Formula, Space group, Theory, Mean atomic volume [Å³ per atom]
RuIrNi4Si6, Pmm2, SevenNet-l3i5 (machine-learned potential), 12.3